First-principles data

| formula | symmetry | case | functional | remark | overall reaction energy, normalized per atom removed [eV] |
|---|---|---|---|---|---|
| MnCl2 bulk | R-3m | etch reaction MnCl2(s) + 2 CNCH3(g) → MnCl2(CNCH3)2(g) | RPBE//r2SCAN+rVV10 | only r2SCAN+rVV10 has a lab check's verdict | -0.53 |